Simulation summary

| compound | space group | system | method | result |
|---|---|---|---|---|
| MoSiC2 | P3m1 | - | r²SCAN | ΔH_f 0.2 eV per atom |
| monoclinic GeSiO4 | #8 | -2% biaxial strain in the (100) plane | GGA-PBEsol | m_e* 0.65 m_e |
| bulk Janus 3R-MoSSe | - | -2% uniaxial strain along [11-20] | PBE+D3(BJ) | lattice constant c 18.47 Å; ρ 6.330 g/cm3; nearest-neighbor distance averaged over all atoms 2.434 Å; shortest center-to-vertex distance in the S coordination polyhedron 2.392 Å; longest S bond length in the first coordination shell 2.407 Å; mean ε_trans 0.441 % |
| cubic HfZrBa2O6 | #225 | - | GGA-PBEsol | V/N 15 Å³/atom |